Calculated properties

Compound & Case & Theory & Length of the F–Ta bond [Å] & Height relative to the topmost heavy atom of the surface before adsorption [Å] \\
\hline
bare TiN(100) & F atom (bonded to Ta) of intact adsorbed TaF5, coverage 0.86 per nm² & r2SCAN+rVV10 & 1.90 & 4.0 \\